First-principles data

- WMo3S4Te4 [Pmm2], neutral Te vacancy (next to 2 Mo and 1 W), 24-atom cell, from the pure elements: vdW-DF2 (remark: doubtful: it includes the strain energy of another functional's geometry) formation energy 1.3 eV
- LaYGaAl [F-43m], Al-site Zn, substituted fraction x = 1/16: r2SCAN meta-GGA lattice constant a 7.384 Å, mean distance from the doped site to its 8 nearest neighbours 3.175 Å, change in volume per atom -0.126 %
- IrPtNi2Al4 (100) [I4mm], d_slab = 6.1 Å: r2SCAN meta-GGA theoretical band gap 0.0 eV
- SrAuAs [P-6m2], neutral As interstitial, 36-atom simulation cell: HSE06 hybrid DFT density of states within about 0.4 eV of the Fermi level 0.119 states/eV per atom
- wurtz-stannite Li2CdGeS4 (110), d_slab = 10.2 Å: r2SCAN meta-GGA surface energy 0.3 J/m2
- LaCe2Fe3Ge9 [Fmm2]: r2SCAN meta-GGA (remark: doubtful: the average over energy may be far from the value at the Fermi level itself, and can even change the other way) density of states within about 0.4 eV of the Fermi level 1.125 states/eV per atom
- ScHf3N4 [Pm-3m], neutral N vacancy (next to 6 Hf), 32-atom cell, from the pure elements: DFT (PBEsol) formation energy 3.7 eV
- HfTi4C2N3 [C2/m], neutral N-on-C antisite, 30-atom cell, from the pure elements: DFT (PBEsol) formation energy -1.8 eV
- Ru4CoAl5 (101) [P4/mmm], d_slab = 11.6 Å: r2SCAN meta-GGA mean distance to the nearest neighbour 2.496 Å, distance between the film's outermost nuclei 10.79 Å, shortest distance between two atoms 2.390 Å
- Zr3TiTe8, 2D sheet: r2SCAN meta-GGA work function 5.0 eV
- Ca4ZnO5 (110) [I4], d_slab = 10.4 Å: DFT (PBEsol) ionization potential 3.6 eV
- AgAuPdSn [F-43m]: PET-OMat-S (machine-learned potential) shear modulus (Hill average) 14.46 GPa, Young's modulus (Hill average) 41.45 GPa, elastic constant C11 105.9 GPa, elastic constant C12 101.4 GPa, elastic constant C44 38.16 GPa, Poisson's ratio (Hill average) 0.433
- Cu2ZnAl2 (100) [Pmmn], d_slab = 8.1 Å: r²SCAN+rVV10 surface energy 1.6 J/m2
- TlGaO2 [Ima2], Tl-site In, substituted fraction x = 1/8: HSE03 theoretical widest gap near the Fermi level 2.368 eV, theoretical gap between filled and empty levels 2.368 eV
- CdHgTe2, film, in (001) orientation,, approximately 12 Å thick, indexed in the unit cell of the ordered structure: HSE12s ionization potential 5.1 eV
- Mg3La3Ir2Au [P-62m]: HSE06 hybrid DFT density of states within about 0.2 eV of the Fermi level 0.574 states/eV per atom
- Mo2WPt6Cu3 [Cmmm]: HSE06 hybrid DFT formation energy -0.3 eV/atom
- Ca2BiSb [R3m], neutral vacant Ca site (site 2 of 2), 32-atom simulation cell: HSE06 hybrid DFT density of states within about 0.4 eV of the Fermi level 0.189 states/eV per atom
- Ba2Ca2SbBiS [I4mm]: r2SCAN meta-GGA lattice constant a 5.268 Å, lattice constant c 18.17 Å, density 4.728 g/cm³, mean distance to the nearest neighbour 3.028 Å, shortest distance between two atoms 2.634 Å
- BaO8Cl2 [Fddd], neutral vacant O site (3-fold site), 44-atom simulation cell: HSE06 hybrid DFT mean outward shift of the defect site's first shell of neighbours 0.024 Å, largest shift of a host atom 0.348 Å
- CaRuFeP2 [I-4m2], neutral Fe interstitial, 25-atom cell, from the pure elements: r2SCAN meta-GGA (remark: doubtful: it includes the strain energy of another functional's geometry) formation energy 3.4 eV
- WVO4 (100) [P-421m], d_slab = 9.4 Å: HISS (remark: doubtful: it includes the strain energy of another functional's geometry) surface energy 0.9 J/m2
- La3Ir2PtSn3 (10-10) [P-62m], d_slab = 13.0 Å: DFT (PBEsol) density of states within about 0.2 eV of the Fermi level 0.592 states/eV per atom
- LaAg8Zn4 [C2/m], neutral Ag-on-Zn antisite defect, 26-atom simulation cell: r²SCAN+D3(BJ)+SOC density of states within about 0.4 eV of the Fermi level 0.385 states/eV per atom